Computed values

Task: estimate the r2SCAN+rVV10 result for the etch step (*Si)SiBr3 + Br2(g) → *SiBr + SiBr4(g) (Br2 breaking the last Si-Si back bond; once the site has reacted with 2 HBr) on dimerized Si(100)-(2×1) with one terminal Si-H bond per dimer atom (1.18 nm² cell).
Answer: zero-point energy correction to the adsorption energy prior to reaction 0.01 eV

Q: What does r2SCAN+rVV10 give for the reaction O-SiH2(NEt2)* + OH → O-SiH(NEt2)(OH)* + H (ligand's substitution by a radical; following O-H* + SiH2(NEt2)2 → O-SiH2(NEt2)* + HNEt2; the grafted Si is bonded to one O of the surface) on alpha-cristobalite SiO2 (101) surface, single silanol coverage 4.9 /nm² (1.63 nm² cell) (remark: an electron probably moves on adsorption; the surface has already gained unpaired spins)?
A: The ZPE correction to the adsorption energy of the unreacted adsorbed state is 0.15 eV.